Computed values

crystal  symmetry  functional  occupied Ba p-band center [eV]  offset of the lower fluorine p-band edge above the upper barium p-band edge [eV]
LiBaF3  Pm-3m  r2SCAN  -8.58  5.23